Formula & Symmetry & System & Theory & Remark & Result \\
\hline
an isolated pair of neutral Si and Cl atoms & - & lowest electronic state found, relative to the separate atoms & scalar-relativistic Hartree-Fock & not checked against measurements & interaction energy (0.9 Å apart) 104.1 eV; interaction energy (1 Å apart) 70.95 eV; interaction energy (1.1 Å apart) 46.56 eV; interaction energy (1.2 Å apart) 29.11 eV; interaction energy (1.3 Å apart) 17.19 eV; interaction energy (1.4 Å apart) 9.313 eV \\
TiN(111), with a full layer of NH in the places of the next N & - & etch step *NH + HCl(g) → Cl (held as an anion, near the surface but with no covalent bond to it) + *NH-H (HCl splitting its H-Cl bond), 0.93 nm² cell & RPBE//r2SCAN+rVV10 & not checked against measurements & adsorption energy before reaction (negative if bound) 0.02 eV; reaction energy (from the separated reactants to the product) -0.29 eV \\
clean α-Al2O3(0001) & - & etch step CH3Cl(g) → CH3 (on 1 O) + Cl (on 1 Al) (CH3Cl breaking its C-Cl bond), 1.37 nm² supercell & transition-state theory on r2SCAN+rVV10 & not checked against measurements & log10 of the rate of crossing the barrier in s⁻¹ (from the gas at 1 Torr, per free site, 250 °C) -0.9; log10 of the rate of crossing the barrier in s⁻¹ (from the gas at 1 Torr, per free site, 600 °C) 0.1; log10 of the rate constant of crossing the barrier in s⁻¹ (from the adsorbed state, 25 °C) -6.8; log10 of the rate constant of crossing the barrier in s⁻¹ (from the adsorbed state, 250 °C) 1.2; log10 of the rate constant of crossing the barrier in s⁻¹ (from the adsorbed state, 600 °C) 5.5 \\
the aqueous equilibrium [Cu(H2O)6]²⁺ + F⁻ ⇌ [CuF(H2O)5]⁺ + H2O & - & - & ωB97M-V/SMD//B3LYP-D4 with no outer waters & this method missed its lab check; the method's mean absolute error on like measurements is 8.1 log units & log10 of the binding constant at 25 °C 16.1; standard Gibbs energy of reaction at 25 °C -91.9 kJ/mol \\
F-doped amorphous In-Ga-O (one F_O, In:Ga = 3:1) & - & charge +1, as a fluoride ion, with F bonded to Ga at 1.94 Å, In at 2.26 Å, In at 2.56 Å, In at 2.61 Å & r2SCAN & a learned potential made the glass & highest harmonic wavenumber of the defect's atoms, with the host held 393 cm-1; Bader charge of that F -0.81 e \\
noncrystalline SiO2 surface with 4.1 OH per 100 Å² & - & etch step (*O)3SiF + HF(g) + iPrOH(g) → (*O)2SiF2 + *OH + CH3(CH(CH3)(OH))(g) (HF breaking the Si-O back bond, with iPrOH as the proton's relay), Si site with initial bond lengths Si-F 1.58 Å and Si-O 1.60, 1.61, 1.63 Å, breaking the 1.61 Å bond, 1.45 nm² cell & rev-vdW-DF2//r2SCAN+rVV10 & r2SCAN+rVV10 missed its lab check on barriers; one patch of a glass that a learned potential made; one site of one small amorphous model; the reference surface relaxed to a lower form; the surface is metastable, as it has a lower form & activation barrier (from the adsorbed state) 0.86 eV; transition-state energy (relative to the separated reactants) -0.43 eV; reverse barrier (from the adsorbed products) 1.55 eV \\
isolated B⁰–Te⁰ atom pair & - & b = 0 trajectory on the lowest electronic state found, as a function of relative translational energy & scalar-relativistic MP2 & not checked against measurements & distance of closest approach (at 1000 eV) 0.4066 Å; distance of closest approach (at 3000 eV) 0.2562 Å \\
the reaction CH3NH* → CH3N* + H* on Si/Ti-terminated Ti5Si3(0001) & - & - & rev-vdW-DF2 & the program warned about an electronic state & N-H distance in the transition state (breaking bond) 1.33 Å; magnitude of the transition state's imaginary frequency (rigid slab) 1281 cm-1; net Bader charge on the adsorbate in the transition state -0.98 e; zero-point correction to the forward barrier -0.18 eV \\
gaseous diethoxy(methyl)silane (SiHMe(OEt)2) & - & C atom (bonded to 2 H, O and C; one of 2 alike), free molecule & PBEsol ΔSCF on r2SCAN+rVV10 geometries & - & core-level C 1s binding energy (from the vacuum level, calibrated to one measured line) 292.13 eV; core-level C 1s binding-energy shift (relative to C bonded to 4 H in gaseous CH4) 1.29 eV \\
V_S point defect in a suspended GaS monolayer & - & - & r2SCAN+rVV10+SOC & such values missed their lab check & transition level above valence band (0/-1) 2.29 eV; transition level below conduction band (0/-1) 0.52 eV; transition level relative to the vacuum level (0/-1) -4.21 eV; transition level above valence band (-1/-2) 3.10 eV; transition level below conduction band (-1/-2) -0.30 eV; transition level relative to the vacuum level (-1/-2) -3.39 eV \\
magnesium aluminum oxide spinel & - & N substitutional on O (NO) & DD-RSH-CAM & a further charge may be stable; this method missed its lab check & lowest stable charge -1 e \\
the gas-phase insertion GeCl4 + SiF2 → GeCl3SiClF2 & - & - & ωB97X-D3(BJ) & - & Hirshfeld charge on the Ge in the product 0.33 e; Hirshfeld charge on the Si in the product 0.43 e \\
elementary step MoI* + H* → Mo* + HI* on Mo3Si(110) with Si termination & - & - & r2SCAN+rVV10//rev-vdW-DF2 & the same calculation in rev-vdW-DF2 missed its lab check; probably too high; no saddle, and the path may rise further & energy of the proposed path's top above the separately adsorbed reactants 2.03 eV \\
amorphous phase of In-Ga-Zn-O with 10:1:1 cation stoichiometry & - & O atom (bonded to 3 In; 3.04 Å from the defect) at an O vacancy holding one H (charge -1; as H on metal; the missing O was bonded to 4 In; nearest metals In at 1.7 Å, In at 1.9 Å, In at 2.2 Å, In at 3.1 Å and In at 3.7 Å) & r2SCAN & such values missed their lab check; a learned potential made the glass; it may ionize in a larger cell; metals trap two of the electrons, and in HSE06 such forms are almost never as stable as charge +1 & quadrupole coupling C_Q of ¹⁷O -4.16 MHz; field-gradient asymmetry η 0.86 \\
clean (111) surface of copper in comparison with amorphous SiO2 bearing 4.1 OH per square nanometer & - & initial uptake of isopropoxodimethylaluminium after the inhibitor bis(dimethylamino)dimethylsilane (100 Pa; a layer with a one-molecule gap in each cell wherever it stays), gas-phase precursor at a pressure of 10 Pa & transition-state theory on rev-vdW-DF2//r2SCAN+rVV10 (no better than guessing on published processes) & this method missed its lab check on sticking probabilities; first steps on ideal surfaces, not a film's selectivity; one patch of a glass that a learned potential made; the limits are for a further step that takes 1 s or no time; the reference surface relaxed to a lower form; the slab has a lower form; this approach missed its lab check on selectivity; uptake on Cu(111) may be too high; uptake on SiO2 may be too high & lower limit of log10 of the uptake rate on Cu(111) over that on SiO2 (250 °C) -0.4; upper limit of log10 of the uptake rate on Cu(111) over that on SiO2 (250 °C) 0.8 \\
an isolated pair of neutral Be and Rh atoms & - & lowest electronic state found, relative to the separate atoms & scalar-relativistic Hartree-Fock & not checked against measurements & interaction energy (0.125 Å apart) 8314.6 eV; interaction energy (0.15 Å apart) 6018.4 eV; interaction energy (0.2 Å apart) 3542.6 eV; interaction energy (0.25 Å apart) 2295.3 eV; interaction energy (0.3 Å apart) 1535.3 eV; interaction energy (0.35 Å apart) 1048.1 eV \\
β-ZrF4(-111) & - & reaction Zr(acac)2* + 2 F* → Zr vacancy + ZrF2(acac)2(g) at a top Zr atom (originally bonded to 6 F), 1.80 nm² cell & RPBE//r2SCAN+rVV10 & not checked against measurements & desorption energy of the etch product -0.24 eV \\
amorphous phase of In-Ga-Zn-O with 1:3:6 cation stoichiometry & - & H atom (neighbours Zn at 1.71 Å (which has 3 O), In at 1.84 Å (5 O); nearest O at 2.43 and 2.69 Å) at interstitial H (charge -1; as H on metal; nearest metals Zn at 1.7 Å, In at 1.8 Å, In at 2.7 Å, Zn at 3.3 Å and In at 3.4 Å) & r2SCAN & such values missed their lab check, which had only other elements; a learned potential made the glass; usually not the lowest form at this charge & quadrupole coupling C_Q of ²H 0.073 MHz; field-gradient asymmetry η 0.17 \\
rs-Al0.67Sc0.33N with 12.5% Ti and 4.17% charge-compensating vacancies on the cation sites & - & zero external stress, random alloy modelled by one Al24Sc16Ti6N48 SQS & LDA & not checked against measurements & lattice constant a 4.200 Å \\
gaseous YCl3 & - & name: yttrium trichloride & ωB97M-V without VV10//ωB97X-D3(BJ) & not checked against measurements & mean static electronic polarizability 11.7 Å³ \\
wurtzite gallium(III) nitride & P6_3mc & Li substitutional on Ga (LiGa), charge 0, Cs but nearly C3v symmetry, local vibrational mode: the highest of 5, mainly a stretch of N-Li, in a phonon gap & r2SCAN & its lab check passed, but had no case like this & isotope shift of the harmonic wavenumber (⁶Li in place of ⁷Li at the defect's Li) 6.4 cm-1; isotope shift of the harmonic wavenumber (¹⁵N in place of ¹⁴N at an N 1.99 Å from the defect's Li) -8.8 cm-1 \\
gas-phase reaction MoO2(acac)2 → MoO(acac)2 + O & - & acac: acetylacetonate & r2SCAN-D4//PBE0-D3(BJ) & not checked against measurements; a ground state's spin is unsure & reaction enthalpy at 298 K 581.7 kJ/mol \\
tetragonal (P42/nmc) ZrO2 with Ti on 6.25% of the cation sites & - & clamped to the polar phase's (001) plane at 0% biaxial strain, in its own lowest orientation, one quasi-random Zr30Ti2O64 cell & LDA & not checked against measurements & mean optical permittivity 5.62 \\
beta-gallia & - & Bi substitutional on Ga (BiGa), Wyckoff letter i, multiplicity 4, bonded to 6 O, mean bond length 2.00 Å & DD-RSH-CAM & spin-orbit coupling matters here, and is left out; the host's gap may be too wide & transition level above valence band (+2/0) 3.19 eV; transition level below conduction band (+2/0) 2.55 eV \\